When the gas-phase dissociative ionization e⁻ + GaMe3(NH3) → GaMe2(NH3) + CH3⁺ + 2 e⁻ is calculated with r²SCAN-D4//ωB97X-D3(BJ) (remark: not checked against measurements), the thermochemical threshold at 0 K is 13.22 eV.
When the splitting of a free WH₂Cl₃ molecule into neutral WHCl₃ and H fragments is calculated with ωB97M-V//ωB97X-D3(BJ) (remark: not checked against measurements; a structure keeps a stray imaginary mode), the ΔE_diss(0 K) is 2.13 eV.
When a Zn atom (bonded to 5 O; to 4 O without the defect; 2.55 Å from the defect) at interstitial H (charge -1; as a hydroxyl; nearest metals Zn at 2.5 Å, Zn at 2.6 Å, Ga at 2.9 Å, In at 3.4 Å and Ga at 3.5 Å) in amorphous InGaZnO_x (In/Ga/Zn molar ratio 1/1/2) is calculated with HSE06 on r²SCAN geometries (remark: such values missed their lab check; a learned potential made the glass; metals trap two of the electrons, and in HSE06 such forms are almost never as stable as charge +1), the ⁶⁷Zn quadrupole coupling constant (C_Q) is -8.7 MHz.
We ran DFT (r2SCAN) on Ti substituting for W in amorphous WSi₂ (averaged over sites) (remark: a learned potential made the glass) and found that its atoms-in-molecules (AIM) charge on Ti is 1.25 e, its atomic volume of Ti from Bader analysis is 9.5 Å3, its on-site magnetic moment of Ti is 0.0 μB and its dNN of Ti is 2.47 angstrom.